DFT results

BC8 C, -1.2% (110) biaxial strain / r²SCAN / calculated lowest direct bandgap 2.585 eV; vs observed: unstrained C (diamond, Fd-3m): smallest direct gap 7.3 eV
gallium aluminum phosphide (GaAlP2) (R3m) / GFN1-xTB (tight binding) / lowest optical phonon frequency at Γ (imaginary shown as negative) 82.43 cm-1
H2 K1 O3 P1 S1 (Cm) / optB88-vdW / hole effective mass m_h* harmonically averaged over directions 6.088 m_e
Ge3 Hf1 O8 (Cmmm) / GGA-PBE / V/N 11 Å3/atom
magnesium cadmium zinc oxide (MgCd2Zn3O6) (Cm) / GGA-PBEsol / calculated lowest direct bandgap 0.424 eV
barium aluminum titanium oxide (BaAl2TiO6) (P4/mmm) / GGA-PBEsol / hole effective mass m_h* harmonically averaged over directions 1.764 m_e
Ba2FeTaO6 (P4/mmm) / LAK / magnetic moment per atom 0.5 μB per atom
intermetallic MgScAgTl (F-43m) / GGA-PBEsol / electronic DOS g(E_F) 0.381 states/eV per atom / average electron speed at the Fermi level 6.855 10⁵ m/s